Computed values

Formula; Space group; Theory; Result
ZrVSi; P4/nmm; r2SCAN meta-GGA; "ωp,min over all directions 2.63 eV; largest principal plasma frequency 4.08 eV; a-axis plasma frequency 4.08 eV; plasma frequency ωp along b 4.08 eV; ħω_p,c 2.63 eV; square root of the Fermi-surface average of v_F² 4.44 10⁵ m/s"
WNi₈; I4/mmm; r2SCAN+rVV10; "ωp,min over all directions 3.84 eV; largest principal plasma frequency 4.36 eV; a-axis plasma frequency 3.84 eV; plasma frequency ωp along b 3.84 eV; ħω_p,c 4.36 eV; square root of the Fermi-surface average of v_F² 2.59 10⁵ m/s"
Nb₃Te₂; I4/mmm; r2SCAN meta-GGA; "ωp,min over all directions 1.22 eV; largest principal plasma frequency 4.90 eV; a-axis plasma frequency 4.90 eV; plasma frequency ωp along b 4.90 eV; ħω_p,c 1.22 eV; square root of the Fermi-surface average of v_F² 5.50 10⁵ m/s"
HoCoSi₂; Cmcm; r2SCAN meta-GGA; "ωp,min over all directions 2.74 eV; largest principal plasma frequency 5.85 eV; a-axis plasma frequency 5.04 eV; plasma frequency ωp along b 2.74 eV; ħω_p,c 5.85 eV; square root of the Fermi-surface average of v_F² 5.62 10⁵ m/s"
Hf3SnC; Cmcm; r2SCAN meta-GGA; "ωp,min over all directions 2.64 eV; largest principal plasma frequency 5.14 eV; a-axis plasma frequency 5.14 eV; plasma frequency ωp along b 2.64 eV; ħω_p,c 3.46 eV; square root of the Fermi-surface average of v_F² 5.07 10⁵ m/s"
Zr₂CN; R3̄m; r2SCAN meta-GGA; "ωp,min over all directions 5.95 eV; largest principal plasma frequency 6.25 eV; square root of the Fermi-surface average of v_F² 8.29 10⁵ m/s; resistivity–mean free path product 11.4 10⁻¹⁶ Ω m²; ρλ figure of merit along the optimum axis 10.7 10⁻¹⁶ Ω m²; ρ0λ along the worst transport axis 11.8 10⁻¹⁶ Ω m²"
NbTe₅; Cmcm; r2SCAN meta-GGA; "ωp,min over all directions 0.90 eV; largest principal plasma frequency 4.40 eV; a-axis plasma frequency 3.58 eV; plasma frequency ωp along b 0.90 eV; ħω_p,c 4.40 eV; square root of the Fermi-surface average of v_F² 5.10 10⁵ m/s"
Ta₂AuAl₃; P6₃/mmc; GGA-PBEsol; "ωp,min over all directions 2.06 eV; largest principal plasma frequency 3.50 eV; a-axis plasma frequency 2.06 eV; plasma frequency ωp along b 2.06 eV; ħω_p,c 3.50 eV; square root of the Fermi-surface average of v_F² 4.07 10⁵ m/s"